Calculated properties

InGeCrF6 in P3, lattice parameters set to InSnCrF6 values
functional: PBEsol+DMFT
computed band gap: 2.23 eV

W2MoS6 in Cm
functional: HSE06+D3(BJ)
computed band gap: 1.29 eV

Nb2SnS6 in P-3m1
functional: rVV10
enthalpy of formation: -0.89 eV per atom

CsLiMgS2 in C2/m
functional: HISS
remark: doubtful
hole effective mass m_h* harmonically averaged over directions: 1.304 m_0

SrO2 in Cmcm
functional: HSE
enthalpy of formation: -1.89 eV per atom
observed: SrO2 (I4/mmm): formation enthalpy -651 kJ/mol

SbNO in Cc
functional: GGA-PBEsol
lowest zone-centre optic mode frequency (negative when imaginary): 129.3 cm-1

Ga5In2As4Sb3 in R3m
functional: SevenNet-l3i5 (machine-learned potential)
lowest zone-centre optic mode frequency (negative when imaginary): 22.13 cm-1

ordered Al1.5Ga0.5O3 in Pc, under uniaxial strain of +2% in the [010] direction, other dimensions fixed
functional: r²SCAN
static dielectric constant κ: 13.3